Relaxed structures from a DFT study of S on O's site next to a vacancy of Zn in ZnO (P63mc)

They can include metastable forms and reference structures, such as a clean host or a free molecule. Learned potentials proposed many of the starting structures, and made any amorphous part.

A periodic cell (O149SZn149, charge +1, net moment 1 μB), relaxed in DD-r2SCAN (23.1% exact exchange):
299
Lattice="16.1289 0 0 -8.0644 13.968 0 0 0 15.5288" pbc="T T T"
Zn 12.811 1.908 0.02
Zn -1.597 4.615 0.001
Zn 1.593 4.634 0.021
Zn 4.831 10.246 0.005
Zn 6.325 13.133 0.041
Zn -0.131 1.796 0.095
Zn 3.59 2.032 0.134
Zn 8.133 10.106 0.061
O -1.609 10.241 1.949
O -0.041 1.895 2.039
O 3.215 1.88 1.98
O 6.432 1.87 1.957
O 9.66 1.872 1.965
O 12.876 1.875 1.984
O -1.62 4.655 1.968
O 1.607 4.657 1.982
O 4.827 4.663 1.959
O 8.05 4.668 1.961
O 11.276 4.665 1.966
O -3.227 7.439 1.964
O 0.002 7.445 1.963
O 3.228 7.451 1.966
O 6.451 7.476 1.955
O 9.667 7.467 1.955
O -4.84 10.236 1.965
O 1.618 10.244 1.961
O 4.84 10.254 1.968
O 8.064 10.283 1.959
O 0.006 13.045 1.964
O 3.226 13.043 1.961
O -6.482 13.097 1.981
O -3.218 13.052 1.958
O 6.429 13.061 1.973
Zn -4.864 12.126 2.485
Zn 4.849 0.912 2.618
Zn 8.052 0.933 2.585
Zn 11.263 0.934 2.596
Zn 1.584 0.959 2.619
Zn 14.473 0.952 2.642
Zn 6.445 3.732 2.587
Zn 9.664 3.735 2.585
Zn 12.888 3.743 2.598
Zn -0.014 3.759 2.631
Zn 3.217 3.763 2.633
Zn -1.613 6.521 2.585
Zn 1.613 6.529 2.593
Zn 4.844 6.533 2.588
Zn 8.06 6.53 2.582
Zn 11.282 6.529 2.582
Zn -3.219 9.31 2.566
Zn 0 9.313 2.572
Zn 3.224 9.314 2.588
Zn 6.446 9.329 2.6
Zn 9.689 9.321 2.596
Zn -1.611 12.101 2.563
Zn 1.611 12.105 2.582
Zn 4.821 12.108 2.606
Zn 8.061 12.152 2.572
O 8.058 6.526 4.55
O -3.225 9.312 4.538
O 0.004 9.31 4.543
O -4.853 12.118 4.495
O -1.614 12.107 4.535
O 8.056 12.119 4.544
O 4.83 0.943 4.568
O 8.054 0.937 4.551
O 11.28 0.934 4.562
O 14.503 0.938 4.595
O 1.609 0.954 4.58
O -0.003 3.737 4.592
O 3.225 3.734 4.582
O 6.444 3.731 4.554
O 9.668 3.731 4.554
O 12.896 3.732 4.565
O -1.613 6.519 4.554
O 1.616 6.52 4.561
O 4.842 6.524 4.555
O 11.282 6.525 4.55
O 3.23 9.313 4.556
O 6.451 9.322 4.558
O 9.666 9.318 4.552
O 1.613 12.107 4.55
O 4.835 12.109 4.566
Zn -4.836 10.258 5.129
Zn -3.236 13.027 5.137
Zn -0.01 1.874 5.201
Zn 3.224 1.872 5.202
Zn 6.45 1.87 5.181
Zn 9.665 1.869 5.173
Zn 12.882 1.875 5.192
Zn -1.625 4.666 5.192
Zn 1.61 4.668 5.204
Zn 4.844 4.668 5.192
Zn 8.058 4.665 5.172
Zn 11.279 4.665 5.174
Zn -3.229 7.453 5.162
Zn -0.002 7.453 5.172
Zn 3.227 7.453 5.179
Zn 6.452 7.458 5.18
Zn 9.672 7.455 5.173
Zn -1.611 10.243 5.15
Zn 1.611 10.244 5.167
Zn 4.835 10.246 5.185
Zn 8.063 10.258 5.172
Zn -6.448 13.042 5.159
Zn -0.005 13.037 5.16
Zn 3.217 13.04 5.18
Zn 6.446 13.038 5.19
O 6.451 1.867 7.148
O 9.671 1.866 7.142
O 8.059 4.66 7.142
O 11.285 4.658 7.143
O -3.224 7.442 7.131
O 0.001 7.446 7.142
O 3.227 7.448 7.149
O 9.674 7.45 7.141
O 6.45 7.454 7.149
O -4.837 10.235 7.104
O -1.608 10.24 7.12
O 1.614 10.241 7.137
O 8.063 10.246 7.141
O -6.453 13.039 7.14
O -3.219 13.039 7.11
O 0.003 13.039 7.13
O 3.224 13.037 7.148
O -0.003 1.862 7.173
O 3.225 1.866 7.17
O 12.895 1.866 7.159
O -1.615 4.654 7.159
O 1.614 4.655 7.171
O 4.838 4.66 7.159
O 4.84 10.243 7.153
O 6.447 13.037 7.158
Zn -3.221 9.309 7.73
Zn 9.683 9.315 7.743
Zn -4.824 12.095 7.709
Zn -1.61 12.1 7.734
Zn 1.613 0.931 7.768
Zn 4.845 0.922 7.753
Zn 8.063 0.927 7.756
Zn 11.279 0.931 7.76
Zn 14.505 0.933 7.767
Zn -0.004 3.729 7.777
Zn 3.229 3.73 7.782
Zn 6.454 3.727 7.768
Zn 9.672 3.728 7.758
Zn 12.896 3.732 7.767
Zn -1.613 6.521 7.763
Zn 1.612 6.524 7.77
Zn 4.839 6.524 7.771
Zn 8.064 6.52 7.762
Zn 11.291 6.522 7.754
Zn -0.002 9.311 7.753
Zn 3.222 9.312 7.761
Zn 6.454 9.315 7.768
Zn 1.608 12.102 7.754
Zn 4.831 12.104 7.767
Zn 8.061 12.103 7.752
O 4.843 0.927 9.729
O 8.064 0.926 9.727
O 11.283 0.928 9.73
O 14.51 0.928 9.746
O 6.452 3.724 9.739
O 9.674 3.726 9.729
O 12.903 3.728 9.738
O -1.605 6.506 9.734
O 1.615 6.509 9.742
O 4.841 6.519 9.744
O 8.064 6.519 9.734
O 11.293 6.518 9.725
O -3.208 9.296 9.699
O 0.005 9.302 9.723
O 3.227 9.307 9.732
O 6.456 9.313 9.744
O 9.676 9.311 9.718
O -4.806 12.081 9.674
O -1.6 12.092 9.702
O 1.615 12.098 9.725
O 4.836 12.103 9.741
O 8.056 12.096 9.732
O 1.619 0.925 9.759
O 0.002 3.713 9.753
O 3.228 3.721 9.76
Zn -6.416 12.992 10.248
Zn -0.011 1.857 10.34
Zn 3.247 1.86 10.339
Zn 6.459 1.859 10.342
Zn 9.672 1.864 10.34
Zn 12.888 1.866 10.339
Zn 8.067 4.657 10.349
Zn 11.286 4.659 10.343
Zn -3.218 7.445 10.339
Zn 0 7.447 10.349
Zn 6.456 7.449 10.349
Zn 9.683 7.448 10.337
Zn -4.817 10.224 10.312
Zn -1.609 10.236 10.336
Zn 1.61 10.238 10.342
Zn 4.834 10.238 10.345
Zn 8.073 10.231 10.346
Zn -3.209 13.019 10.319
Zn -0.001 13.027 10.336
Zn 3.216 13.036 10.343
Zn 6.443 13.034 10.339
Zn -1.614 4.652 10.359
Zn 1.609 4.655 10.361
Zn 4.846 4.659 10.354
Zn 3.222 7.448 10.35
O -6.396 12.967 12.223
O 0.018 1.811 12.348
O 6.453 1.864 12.317
O 9.673 1.867 12.311
O 12.89 1.865 12.31
O -1.594 4.621 12.336
O 1.606 4.632 12.34
O 4.836 4.652 12.333
O 8.06 4.659 12.323
O 11.287 4.654 12.315
O -3.209 7.426 12.308
O 0.006 7.435 12.32
O 3.221 7.441 12.324
O 9.679 7.446 12.311
O 6.456 7.461 12.327
O -4.817 10.201 12.266
O -1.605 10.233 12.306
O 1.617 10.235 12.314
O 4.842 10.239 12.322
O 8.078 10.261 12.349
O -3.201 13.032 12.276
O 0.006 13.03 12.305
O 3.229 13.036 12.317
O 6.465 13.033 12.332
O 3.218 1.836 12.357
Zn 1.63 0.839 12.72
Zn 8.103 12.128 12.813
Zn 4.865 0.896 12.913
Zn 8.07 0.918 12.916
Zn 11.277 0.931 12.928
Zn 14.481 0.935 12.933
Zn 3.227 3.721 12.925
Zn 6.456 3.721 12.934
Zn 9.675 3.726 12.931
Zn 12.895 3.726 12.934
Zn -1.604 6.498 12.933
Zn 1.611 6.506 12.939
Zn 4.841 6.525 12.923
Zn 8.071 6.521 12.931
Zn 11.299 6.518 12.922
Zn -3.212 9.294 12.935
Zn 0.001 9.302 12.929
Zn 3.222 9.306 12.932
Zn 6.455 9.319 12.925
Zn 9.713 9.307 12.91
Zn -1.608 12.093 12.936
Zn 1.611 12.097 12.926
Zn 4.832 12.1 12.919
Zn 0.006 3.689 12.958
Zn -4.789 12.057 12.951
O -4.63 11.949 14.824
O 4.881 0.915 14.893
O 8.084 0.92 14.889
O 11.26 0.925 14.9
O 14.393 0.974 14.897
O 0.024 3.611 14.94
O 3.23 3.725 14.91
O 6.439 3.724 14.912
O 9.665 3.732 14.905
O 12.892 3.743 14.906
O -1.58 6.464 14.904
O 1.619 6.483 14.913
O 8.06 6.536 14.906
O 11.296 6.514 14.895
O 4.848 6.553 14.899
O -3.177 9.235 14.897
O 0.018 9.291 14.9
O 3.24 9.307 14.905
O 9.698 9.307 14.886
O 6.492 9.38 14.908
O -1.556 12.097 14.899
O 1.635 12.091 14.897
O 4.854 12.102 14.897
O 8.219 12.606 14.887
S -6.853 13.796 15.221
Zn 6.519 1.857 15.52
Zn 9.668 1.873 15.526
Zn 4.863 4.715 15.521
Zn 8.059 4.67 15.521
Zn 11.277 4.665 15.526
Zn -3.195 7.4 15.522
Zn 0.005 7.437 15.522
Zn 3.212 7.449 15.526
Zn 9.698 7.433 15.516
Zn 6.456 7.479 15.516
Zn -4.782 10.215 15.517
Zn -1.608 10.235 15.5
Zn 1.615 10.234 15.519
Zn -3.223 12.988 15.51
Zn 0.027 13.026 15.522
Zn 3.217 13.036 15.521

A periodic cell (O149SZn149), relaxed in DD-r2SCAN (23.1% exact exchange):
299
Lattice="16.1289 0 0 -8.0644 13.968 0 0 0 15.5288" pbc="T T T"
Zn 6.485 1.857 0.012
Zn 9.677 1.862 0
Zn 12.869 1.857 0.012
Zn -1.594 4.602 0.009
Zn 1.612 4.595 0.035
Zn 4.818 4.602 0.009
Zn 8.063 4.639 0
Zn 11.29 4.639 0
S 1.612 0.1 0.07
Zn -0.058 1.771 0.141
Zn 3.282 1.771 0.141
O -6.452 13.367 1.641
O 6.475 1.883 1.984
O 9.677 1.874 1.971
O 12.879 1.883 1.984
O -1.629 4.681 1.98
O 1.612 4.67 2.005
O 4.853 4.681 1.98
O 8.069 4.663 1.972
O 11.285 4.663 1.972
O -3.236 7.459 1.969
O -0.003 7.455 1.969
O 3.228 7.455 1.969
O 6.461 7.459 1.969
O 9.677 7.451 1.961
O 1.612 10.246 1.962
O -4.86 10.275 1.953
O -1.619 10.254 1.95
O 4.844 10.254 1.95
O 8.085 10.275 1.953
O 0.009 13.047 1.973
O 3.216 13.047 1.973
O -3.202 13.093 1.954
O 6.427 13.093 1.954
O -0.058 1.938 2.104
O 3.282 1.938 2.104
Zn -4.82 12.153 2.413
Zn 8.045 12.153 2.413
Zn 8.077 0.935 2.594
Zn 11.277 0.935 2.594
Zn 4.885 0.956 2.638
Zn 14.468 0.956 2.638
Zn 6.46 3.742 2.599
Zn 9.677 3.731 2.592
Zn 12.893 3.742 2.599
Zn -1.623 6.544 2.591
Zn 1.612 6.545 2.595
Zn 4.848 6.544 2.591
Zn 8.067 6.524 2.584
Zn 11.286 6.524 2.584
Zn -3.237 9.331 2.552
Zn -0.007 9.323 2.569
Zn 3.232 9.323 2.569
Zn 6.462 9.331 2.552
Zn 9.677 9.314 2.558
Zn -1.608 12.113 2.561
Zn 1.612 12.102 2.586
Zn 4.833 12.113 2.561
Zn 1.612 1.157 2.704
Zn -0.024 3.808 2.654
Zn 3.249 3.808 2.654
O -4.877 12.157 4.409
O 8.101 12.157 4.409
O -3.233 9.334 4.527
O -0.002 9.32 4.544
O 3.227 9.32 4.544
O 6.458 9.334 4.527
O 9.677 9.326 4.528
O -1.622 12.114 4.536
O 4.847 12.114 4.536
O 8.066 0.937 4.564
O 11.287 0.937 4.564
O 1.612 0.973 4.621
O 4.844 0.951 4.601
O 14.509 0.951 4.601
O 6.453 3.738 4.57
O 9.677 3.731 4.564
O 12.9 3.738 4.57
O -0.004 3.759 4.619
O 3.229 3.759 4.619
O -1.619 6.536 4.562
O 1.612 6.537 4.567
O 4.843 6.536 4.562
O 8.066 6.528 4.555
O 11.288 6.528 4.555
O 1.612 12.109 4.557
Zn -4.846 10.292 5.092
Zn 8.07 10.292 5.092
Zn -3.248 13.032 5.125
Zn 6.472 13.032 5.125
Zn -0.023 1.895 5.224
Zn 3.247 1.895 5.224
Zn 6.469 1.878 5.193
Zn 9.677 1.869 5.181
Zn 12.885 1.878 5.193
Zn -1.633 4.685 5.203
Zn 1.612 4.69 5.218
Zn 4.858 4.685 5.203
Zn 8.069 4.67 5.181
Zn 11.284 4.67 5.181
Zn -3.235 7.476 5.162
Zn -0.004 7.465 5.18
Zn 3.229 7.465 5.18
Zn 6.46 7.476 5.162
Zn 9.677 7.469 5.161
Zn 1.612 10.244 5.166
Zn -1.615 10.251 5.152
Zn 4.84 10.251 5.152
Zn -0.006 13.037 5.166
Zn 3.231 13.037 5.166
Zn -6.452 13.056 5.158
O 9.677 1.865 7.15
O -3.228 7.455 7.133
O 6.453 7.455 7.133
O 9.677 7.455 7.13
O -1.614 10.243 7.123
O 1.612 10.239 7.138
O 4.838 10.243 7.123
O -4.84 10.257 7.07
O 8.064 10.257 7.07
O -6.452 13.044 7.126
O -3.231 13.031 7.099
O -0.002 13.036 7.136
O 3.227 13.036 7.136
O 6.455 13.031 7.099
O 0.002 1.865 7.195
O 3.222 1.865 7.195
O 6.458 1.868 7.159
O 12.896 1.868 7.159
O -1.62 4.663 7.17
O 1.612 4.666 7.184
O 4.845 4.663 7.17
O 8.065 4.659 7.151
O 11.289 4.659 7.151
O -0.001 7.451 7.151
O 3.226 7.451 7.151
Zn 4.852 0.915 7.748
Zn 14.501 0.915 7.748
Zn -3.237 9.323 7.73
Zn 6.462 9.323 7.73
Zn 9.677 9.328 7.71
Zn -4.832 12.098 7.726
Zn -1.618 12.103 7.742
Zn 4.843 12.103 7.742
Zn 8.056 12.098 7.726
Zn 1.612 0.925 7.798
Zn 8.069 0.925 7.764
Zn 11.284 0.925 7.764
Zn -0.006 3.741 7.783
Zn 3.23 3.741 7.783
Zn 6.457 3.729 7.78
Zn 9.677 3.727 7.767
Zn 12.896 3.729 7.78
Zn -1.619 6.532 7.773
Zn 1.612 6.534 7.786
Zn 4.844 6.532 7.773
Zn 8.066 6.526 7.756
Zn 11.288 6.526 7.756
Zn -0.005 9.318 7.76
Zn 3.229 9.318 7.76
Zn 1.612 12.102 7.752
O 4.851 0.912 9.72
O 8.067 0.92 9.732
O 11.286 0.92 9.732
O 14.502 0.912 9.72
O 6.448 3.718 9.749
O 9.677 3.719 9.736
O 12.906 3.718 9.749
O -1.611 6.51 9.743
O 4.836 6.51 9.743
O 8.062 6.513 9.725
O 11.291 6.513 9.725
O -3.223 9.301 9.699
O -0.001 9.302 9.73
O 3.226 9.302 9.73
O 6.447 9.301 9.699
O 9.677 9.308 9.68
O -4.821 12.079 9.686
O -1.613 12.093 9.71
O 1.612 12.094 9.722
O 4.838 12.093 9.71
O 8.046 12.079 9.686
O 1.612 0.904 9.804
O 0 3.723 9.757
O 3.225 3.723 9.757
O 1.612 6.507 9.756
Zn -0.044 1.864 10.316
Zn 3.269 1.864 10.316
Zn -3.227 7.449 10.347
Zn 6.452 7.449 10.347
Zn 9.677 7.452 10.331
Zn -4.837 10.219 10.333
Zn -1.619 10.234 10.343
Zn 1.612 10.235 10.348
Zn 4.844 10.234 10.343
Zn 8.062 10.219 10.333
Zn -6.452 12.941 10.285
Zn -3.224 13.014 10.347
Zn -0.002 13.021 10.343
Zn 3.227 13.021 10.343
Zn 6.449 13.014 10.347
Zn 6.46 1.85 10.354
Zn 12.893 1.85 10.354
Zn 9.677 1.855 10.352
Zn -1.618 4.655 10.374
Zn 1.612 4.651 10.385
Zn 4.842 4.655 10.374
Zn 8.066 4.655 10.353
Zn 11.288 4.655 10.353
Zn -0.002 7.447 10.363
Zn 3.226 7.447 10.363
O 0.001 1.824 12.329
O 3.224 1.824 12.329
O 6.449 1.848 12.322
O 12.904 1.848 12.322
O 9.677 1.852 12.32
O -1.594 4.621 12.346
O 4.819 4.621 12.346
O 8.06 4.64 12.322
O 11.294 4.64 12.322
O -3.217 7.425 12.314
O 0.005 7.427 12.333
O 3.22 7.427 12.333
O 6.442 7.425 12.314
O 9.677 7.424 12.3
O -4.84 10.203 12.283
O -1.616 10.226 12.311
O 1.612 10.226 12.317
O 4.841 10.226 12.311
O 8.065 10.203 12.283
O -6.452 12.942 12.266
O -3.23 13.027 12.299
O -0.002 13.022 12.309
O 3.227 13.022 12.309
O 6.455 13.027 12.299
O 1.612 4.613 12.36
Zn 1.612 0.84 12.495
Zn 8.067 0.912 12.934
Zn 11.287 0.912 12.934
Zn 6.453 3.707 12.946
Zn 9.677 3.714 12.937
Zn 12.9 3.707 12.946
Zn -1.611 6.497 12.944
Zn 4.836 6.497 12.944
Zn 8.063 6.508 12.931
Zn 11.291 6.508 12.931
Zn -3.233 9.297 12.944
Zn -0.004 9.299 12.938
Zn 3.229 9.299 12.938
Zn 6.458 9.297 12.944
Zn 9.677 9.293 12.922
Zn -1.623 12.09 12.937
Zn 1.612 12.092 12.931
Zn 4.848 12.09 12.937
Zn 4.857 0.896 12.958
Zn 14.497 0.896 12.958
Zn 0.002 3.684 12.986
Zn 3.222 3.684 12.986
Zn 1.612 6.492 12.956
Zn -4.838 12.064 13
Zn 8.062 12.064 13
O 4.883 0.937 14.92
O 8.08 0.925 14.905
O 11.274 0.925 14.905
O 14.471 0.937 14.92
O 6.449 3.713 14.917
O 9.677 3.717 14.908
O 12.905 3.713 14.917
O -1.587 6.456 14.914
O 1.612 6.453 14.929
O 4.812 6.456 14.914
O 8.058 6.488 14.901
O 11.295 6.488 14.901
O -3.19 9.224 14.905
O 6.414 9.224 14.905
O 9.677 9.249 14.89
O 0.005 9.281 14.908
O 3.219 9.281 14.908
O -4.585 11.928 14.86
O 7.809 11.928 14.86
O -1.545 12.09 14.899
O 1.612 12.086 14.899
O 4.77 12.09 14.899
O 0.019 3.601 14.961
O 3.206 3.601 14.961
Zn -3.207 7.389 15.523
Zn 0.006 7.424 15.524
Zn 3.219 7.424 15.524
Zn 6.431 7.389 15.523
Zn 9.677 7.408 15.516
Zn -4.836 10.184 15.489
Zn -1.624 10.231 15.496
Zn 1.612 10.228 15.515
Zn 4.849 10.231 15.496
Zn 8.061 10.184 15.489
Zn -3.192 13.019 15.488
Zn 0.024 13.033 15.527
Zn 3.201 13.033 15.527
Zn 6.417 13.019 15.488

A periodic cell (O149SZn149, charge -2), relaxed in DD-r2SCAN (23.1% exact exchange):
299
Lattice="16.1289 0 0 -8.0644 13.968 0 0 0 15.5288" pbc="T T T"
Zn -0.063 1.859 0.027
Zn 3.287 1.859 0.027
Zn 6.487 1.867 0.006
Zn 9.677 1.87 0.007
Zn 12.867 1.867 0.006
Zn -1.617 4.648 0.002
Zn 4.842 4.648 0.002
Zn 8.068 4.654 0.006
Zn 11.285 4.654 0.006
Zn -3.219 7.421 0
Zn 6.444 7.421 0
O -0.048 1.914 2.015
O 3.272 1.914 2.015
O 6.47 1.872 1.979
O 9.677 1.87 1.979
O 12.884 1.872 1.979
O -1.624 4.67 1.973
O 1.612 4.67 1.97
O 4.848 4.67 1.973
O 8.067 4.655 1.978
O 11.286 4.655 1.978
O -3.225 7.435 1.974
O 6.45 7.435 1.974
O 9.677 7.44 1.969
O -0.001 7.453 1.969
O 3.225 7.453 1.969
O -4.831 10.217 1.958
O -1.61 10.242 1.956
O 1.612 10.244 1.968
O 4.835 10.242 1.956
O 8.056 10.217 1.958
O -3.202 13.05 1.954
O 0.012 13.045 1.974
O 3.212 13.045 1.974
O 6.427 13.05 1.954
Zn 1.612 0.958 2.511
Zn -4.818 12.096 2.533
Zn 8.043 12.096 2.533
O -6.452 13.034 2.545
Zn 4.847 0.926 2.588
Zn 8.069 0.93 2.594
Zn 11.285 0.93 2.594
Zn 14.507 0.926 2.588
Zn 6.449 3.728 2.591
Zn 9.677 3.727 2.596
Zn 12.904 3.728 2.591
Zn -0.004 3.755 2.606
Zn 3.229 3.755 2.606
Zn -1.611 6.525 2.591
Zn 1.612 6.528 2.585
Zn 4.835 6.525 2.591
Zn 8.065 6.52 2.587
Zn 11.288 6.52 2.587
Zn -3.222 9.308 2.566
Zn -0.004 9.318 2.575
Zn 3.229 9.318 2.575
Zn 6.446 9.308 2.566
Zn 9.677 9.32 2.567
Zn -1.611 12.107 2.562
Zn 1.612 12.103 2.587
Zn 4.835 12.107 2.562
O -3.208 9.29 4.542
O 6.432 9.29 4.542
O 9.677 9.293 4.543
O -1.585 12.102 4.539
O 4.809 12.102 4.539
O 4.859 0.941 4.562
O 8.072 0.934 4.566
O 11.281 0.934 4.566
O 14.494 0.941 4.562
O 1.612 1.028 4.564
O 6.456 3.733 4.564
O 9.677 3.726 4.569
O 12.897 3.733 4.564
O -0.011 3.764 4.575
O 3.235 3.764 4.575
O -1.61 6.523 4.563
O 1.612 6.53 4.559
O 4.834 6.523 4.563
O 8.062 6.512 4.56
O 11.291 6.512 4.56
O 0.004 9.311 4.551
O 3.22 9.311 4.551
O -4.756 12.059 4.571
O 1.612 12.102 4.559
O 7.981 12.059 4.571
Zn -6.452 13.041 4.871
Zn -0.01 1.878 5.149
Zn 3.235 1.878 5.149
Zn -4.832 10.224 5.145
Zn 8.056 10.224 5.145
Zn 6.459 1.869 5.175
Zn 9.677 1.865 5.187
Zn 12.894 1.869 5.175
Zn -1.624 4.667 5.187
Zn 1.612 4.667 5.181
Zn 4.849 4.667 5.187
Zn 8.066 4.658 5.184
Zn 11.287 4.658 5.184
Zn -3.226 7.446 5.174
Zn 6.45 7.446 5.174
Zn 9.677 7.445 5.168
Zn 0 7.455 5.177
Zn 3.225 7.455 5.177
Zn -1.615 10.246 5.155
Zn 1.612 10.242 5.172
Zn 4.839 10.246 5.155
Zn -3.204 13.037 5.152
Zn 0.005 13.037 5.173
Zn 3.22 13.037 5.173
Zn 6.429 13.037 5.152
O -6.452 13.035 6.985
O -0.016 1.877 7.129
O 3.241 1.877 7.129
O 6.465 1.871 7.145
O 12.888 1.871 7.145
O -3.224 7.442 7.145
O 6.448 7.442 7.145
O 9.677 7.433 7.138
O -4.834 10.216 7.119
O -1.607 10.24 7.129
O 1.612 10.242 7.146
O 4.831 10.24 7.129
O 8.059 10.216 7.119
O -3.202 13.043 7.125
O 0.006 13.037 7.144
O 3.219 13.037 7.144
O 6.426 13.043 7.125
O 9.677 1.864 7.156
O -1.62 4.663 7.157
O 1.612 4.668 7.151
O 4.845 4.663 7.157
O 8.066 4.655 7.154
O 11.288 4.655 7.154
O 0 7.452 7.15
O 3.224 7.452 7.15
Zn 1.612 0.901 7.648
Zn -4.86 12.115 7.637
Zn 8.084 12.115 7.637
Zn 4.841 0.931 7.734
Zn 14.512 0.931 7.734
Zn -3.223 9.314 7.75
Zn 6.447 9.314 7.75
Zn 9.677 9.308 7.734
Zn 8.064 0.927 7.768
Zn 11.29 0.927 7.768
Zn 0.001 3.725 7.755
Zn 3.224 3.725 7.755
Zn 6.452 3.725 7.772
Zn 9.677 3.725 7.773
Zn 12.902 3.725 7.772
Zn -1.612 6.522 7.774
Zn 1.612 6.523 7.774
Zn 4.837 6.522 7.774
Zn 8.063 6.521 7.767
Zn 11.291 6.521 7.767
Zn -0.003 9.316 7.766
Zn 3.227 9.316 7.766
Zn -1.613 12.101 7.754
Zn 1.612 12.104 7.768
Zn 4.837 12.101 7.754
O 1.612 0.924 9.636
O -4.827 12.093 9.617
O 8.051 12.093 9.617
O 4.845 0.932 9.699
O 8.065 0.928 9.736
O 11.289 0.928 9.736
O 14.508 0.932 9.699
O 0.001 3.731 9.723
O 3.223 3.731 9.723
O 6.451 3.724 9.74
O 9.677 3.724 9.742
O 12.902 3.724 9.74
O -1.612 6.517 9.742
O 1.612 6.52 9.743
O 4.836 6.517 9.742
O 8.063 6.516 9.735
O 11.291 6.516 9.735
O -3.215 9.305 9.714
O 0 9.312 9.736
O 3.225 9.312 9.736
O 6.44 9.305 9.714
O 9.677 9.301 9.696
O -1.607 12.098 9.718
O 1.612 12.105 9.736
O 4.831 12.098 9.718
Zn -6.452 13.01 10.223
Zn 0.011 1.845 10.294
Zn 3.213 1.845 10.294
Zn -4.842 10.256 10.302
Zn 8.066 10.256 10.302
Zn -3.246 13.027 10.306
Zn 6.471 13.027 10.306
Zn 6.442 1.854 10.351
Zn 9.677 1.858 10.356
Zn 12.911 1.854 10.351
Zn -1.609 4.65 10.358
Zn 1.612 4.65 10.357
Zn 4.833 4.65 10.358
Zn 8.062 4.657 10.36
Zn 11.291 4.657 10.36
Zn -3.228 7.457 10.357
Zn -0.001 7.452 10.362
Zn 3.226 7.452 10.362
Zn 6.452 7.457 10.357
Zn 9.677 7.459 10.351
Zn -1.62 10.246 10.359
Zn 1.612 10.244 10.359
Zn 4.845 10.246 10.359
Zn -0.008 13.031 10.358
Zn 3.233 13.031 10.358
O -6.452 12.981 12.157
O 0.004 1.854 12.257
O 3.221 1.854 12.257
O 6.451 1.863 12.315
O 9.677 1.86 12.323
O 12.902 1.863 12.315
O -1.607 4.648 12.326
O 1.612 4.648 12.327
O 4.831 4.648 12.326
O 8.062 4.653 12.327
O 11.291 4.653 12.327
O -3.223 7.447 12.321
O 6.447 7.447 12.321
O 9.677 7.438 12.316
O 0.002 7.45 12.329
O 3.222 7.45 12.329
O -4.844 10.22 12.252
O -1.619 10.246 12.323
O 1.612 10.24 12.326
O 4.844 10.246 12.323
O 8.069 10.22 12.252
O -3.229 13.05 12.258
O -0.006 13.032 12.321
O 3.23 13.032 12.321
O 6.454 13.05 12.258
Zn 1.612 0.862 12.859
Zn 4.819 0.919 12.928
Zn 8.057 0.924 12.938
Zn 11.296 0.924 12.937
Zn 14.535 0.919 12.928
Zn 0.005 3.688 12.936
Zn 3.219 3.688 12.936
Zn 6.446 3.718 12.943
Zn 9.677 3.722 12.941
Zn 12.907 3.718 12.943
Zn -1.614 6.515 12.941
Zn 1.612 6.509 12.948
Zn 4.839 6.515 12.941
Zn 8.062 6.523 12.94
Zn 11.291 6.523 12.94
Zn -3.253 9.331 12.948
Zn -0.011 9.319 12.947
Zn 3.235 9.319 12.947
Zn 6.478 9.331 12.948
Zn 9.677 9.327 12.916
Zn -4.878 12.113 12.937
Zn -1.654 12.119 12.948
Zn 1.612 12.108 12.941
Zn 4.879 12.119 12.948
Zn 8.103 12.113 12.937
O -4.564 11.924 14.776
O 7.789 11.924 14.776
O 8.088 0.937 14.906
O 11.266 0.937 14.906
O 4.914 0.954 14.891
O 14.439 0.954 14.891
O -0.016 3.722 14.908
O 3.241 3.722 14.908
O 6.462 3.731 14.913
O 9.677 3.726 14.912
O 12.892 3.731 14.913
O -1.602 6.5 14.909
O 1.612 6.503 14.918
O 4.826 6.5 14.909
O 8.065 6.502 14.91
O 11.289 6.502 14.91
O -3.198 9.245 14.906
O 6.423 9.245 14.906
O 0 9.308 14.915
O 3.225 9.308 14.915
O 9.677 9.272 14.886
O -1.563 12.114 14.906
O 1.612 12.102 14.908
O 4.788 12.114 14.906
S 1.612 0.461 15.076
Zn 1.612 4.626 15.523
Zn 0 7.448 15.523
Zn 3.225 7.448 15.523
Zn 9.677 7.441 15.523
Zn -4.846 10.232 15.504
Zn 1.612 10.244 15.52
Zn 8.07 10.232 15.504
Zn -1.641 10.258 15.5
Zn 4.865 10.258 15.5
Zn -3.255 13.046 15.495
Zn 0.01 13.043 15.527
Zn 3.215 13.043 15.527
Zn 6.48 13.046 15.495
